According to GGA-PBEsol, NbRuIrMo (Pmmm) has a formation energy per atom of -0.2 eV per atom.